Calculated properties

Within r²SCAN+rVV10//rev-vdW-DF2, the reaction 2 Rh(acac)3(g) + 9 Al(CH3)3(g) → Rh2Al9(s) + 6 CH3CHCH2(g) + 6 C2H4(g) + 15/2 C2H2(g) + 12 CO(g) + 24 H2(g) (acac: acetylacetonate) (remark: this method missed its lab check, putting depositions too far uphill) is found to have an electronic reaction energy of 45.91 eV, a reaction free energy with each gas at 1 bar (200 °C) of 12.59 eV, a reaction free energy with each gas at 1 bar (300 °C) of 6.84 eV and a reaction free energy with each gas at 1 bar (400 °C) of 1.09 eV.
the transition state of the gas-phase protolysis In(CH3)3 + CH3OH → In(CH3O)(CH3)2 + CH4 (singlet path) was studied in ωB97X-D3(BJ), where its magnitude of the imaginary frequency equals 1337 cm-1 and its total Hirshfeld charge on the first reactant's atoms equals 0.11 e.
perovskite SrTiO3 with 1 Zn and 2 Ta both substituting for Ti per 4 formula units (stress-free P1 structure, lowest-energy arrangement identified) was studied in HSE06 on r²SCAN+rVV10 geometries (remark: not checked against measurements), where its theoretical band gap equals 2.91 eV.
Within PBEsol on rescaled r²SCAN geometries, a free-standing 0.43 nm thick (110) film of Al3Sc [Pm-3m] (3 atomic layers, both faces Al-terminated) (remark: functionals differ widely on its moments) is found to have a largest atomic magnetic moment of 0.00 μB.
Within DFT (PBEsol), Sc-doped wurtzite GaN with Sc on 33.3% of cation sites ((0001) film, -3% biaxial strain, one Ga32Sc16N48 SQS, single-domain) (remark: the same calculation in r2SCAN+rVV10 missed its lab check) is found to have a piezoelectric constant d33,f of a clamped film (along its normal) of 2.56 pm/V.
Within DFT (PBEsol), cluster of 5 Ta atoms on Ti(0001) (most favorable adsorption geometry found, cluster unreacted with the surface) (remark: the same calculation in r2SCAN+rVV10 missed its lab check; the program warned about an electronic state; the slab's magnetism may be an artefact) is found to have a binding energy per atom against isolated adatoms (positive if bound) of 1.15 eV, an energy to detach one atom as an isolated adatom of 1.45 eV, an energy per atom relative to the bulk metal of 0.91 eV, a binding energy per atom against free atoms (positive if bound) of 8.02 eV and an energy to split into adsorbed clusters of 3 and 2 atoms of 1.36 eV.
the Be–Hg pair (neutral atoms, isolated) (lowest-energy spin-unrestricted solution found) was studied in scalar-relativistic r²SCAN, where its expectation value of S² (0.45 Å apart) equals 2.01, its expectation value of S² (0.5 Å apart) equals 2.01, its expectation value of S² (0.6 Å apart) equals 2.02, its expectation value of S² (0.7 Å apart) equals 2.11, its expectation value of S² (0.8 Å apart) equals 2.01 and its expectation value of S² (0.9 Å apart) equals 2.01.
An O atom (bonded to 2 Ga and 1 Zn at 1.84 to 1.95 Å) in amorphous InGaZnO4 with a low mass density of 4.75 g cm⁻³ (defect-free, melt-quenched sample 5) was studied in r2SCAN meta-GGA (remark: such values missed their lab check; a learned potential made the glass), where its quadrupole coupling C_Q of ¹⁷O equals 5.07 MHz and its field-gradient asymmetry η equals 0.42.
the reaction AlI3* + CuCl* → AlClI3* + Cu* on Al-terminated θ-CuAl2(001) was studied in rev-vdW-DF2 (remark: this method missed its lab check; further bonds break past the saddle; the top lies below the separated reactants or products), where its activation barrier from the separately adsorbed reactants equals 0.07 eV.
gaseous GeHF2Cl (name: chlorodifluorogermane) was studied in r²SCAN-D4//ωB97X-D3(BJ) (remark: not checked against measurements), where its adiabatic ionization energy equals 11.95 eV, its adiabatic electron affinity equals 1.13 eV and its anion vertical detachment energy equals 3.16 eV.
the gas-phase dissociative ionization e⁻ + AlH2(NEtMe2) → AlH(NEtMe2) + H⁺ + 2 e⁻ was studied in CCSD(T)//ωB97X-D3(BJ) (remark: not checked against measurements), where its thermochemical threshold energy at 0 K equals 16.10 eV.
the reaction Mo(EtCp)* + O* → Mo(cyclo[C(CH2CH2)CHCHCHCH])* + OH* on Mo(110) was studied in harmonic transition-state theory on rev-vdW-DF2 (remark: this method missed its lab check on barriers), where its log10 of the forward rate constant in s⁻¹ (200 °C, per site at unit coverages) equals -6.6, its log10 of the forward rate constant in s⁻¹ (300 °C, per site at unit coverages) equals -3.3, its log10 of the forward rate constant in s⁻¹ (400 °C, per site at unit coverages) equals -1.0 and its log10 of the backward rate constant in s⁻¹ (300 °C, per site at unit coverages) equals 2.7.